DFT results

- NiTc2O5 (Cc): r2SCAN+U heat of formation -1.57 eV per atom
- PbAuSiTe3 (C2/m): rev-vdW-DF2 heat of formation -0.07 eV per atom
- CsNaThF6 (P-3): r2SCAN meta-GGA heat of formation -3.86 eV per atom
- Gd2NiAu (Fm-3m): DFT (PBE) heat of formation -0.55 eV per atom
- ordered Mg0.25Zn0.75S (P-43m): r2SCANh heat of formation -1.18 eV per atom
- Rb2HgSiS4 (I-42m): r2SCAN meta-GGA heat of formation -0.99 eV per atom
- Mn2O(OH)3 (C2/m): r2SCAN+U+rVV10 heat of formation -1.50 eV per atom
- YBC (Cmcm): DFT (PBE) heat of formation -0.44 eV per atom